DFT results

At the r²SCAN level, AgHgF4 [No. 140] (temperature: 300 K) shows a lattice thermal conductivity of 2.1 W/(m K), an isotopically pure lattice thermal conductivity of 2.1 W/(m K), a lattice thermal conductivity in 100 nm grains of 1.7 W/(m K), a lattice thermal diffusivity of 0.78 mm²/s, an isochoric heat capacity of 2.67 MJ/(m³ K) and a heat capacity weighted anharmonic linewidth percent of frequency of 7.0.

At the r²SCAN level, stannite-type Cu2FeSnSe4 (temperature: 300 K) shows a lattice thermal conductivity of 6.5 W/(m K), an isotopically pure lattice thermal conductivity of 6.6 W/(m K), a lattice thermal conductivity in 100 nm grains of 2.8 W/(m K), a lattice thermal diffusivity of 3.8 mm²/s, an isochoric heat capacity of 1.72 MJ/(m³ K) and a heat capacity weighted anharmonic linewidth percent of frequency of 2.2.

At the r2SCAN+U level, MgMnGe2O6 [No. 15] (temperature: 600 K) shows a lattice thermal conductivity of 3.8 W/(m K), an isotopically pure lattice thermal conductivity of 3.8 W/(m K), a lattice thermal conductivity in 100 nm grains of 3.0 W/(m K), a lattice thermal diffusivity of 1.1 mm²/s, an isochoric heat capacity of 3.32 MJ/(m³ K) and a heat capacity weighted anharmonic linewidth percent of frequency of 3.4.

According to r²SCAN, tongbaite (Cr3C2) (temperature: 600 K) (remark: metallic, and in good metals electrons carry most of the heat; the lattice part leaves out scattering by electrons, so may be too high) has a lattice thermal conductivity of 7.5 W/(m K), an isotopically pure lattice thermal conductivity of 7.5 W/(m K), a lattice thermal conductivity in 100 nm grains of 6.2 W/(m K), a lattice thermal diffusivity of 1.7 mm²/s, an isochoric heat capacity of 4.30 MJ/(m³ K) and a heat capacity weighted anharmonic linewidth percent of frequency of 2.2.